First-principles data

crystal & symmetry & system & functional & surface energy [J m-2] \\
\hline
Ba2Ge & Pnma & (210) surface & r²SCAN+rVV10 & 0.65 \\
B4AsP3 & I-42m & (102) surface & r2SCAN & 1.95 \\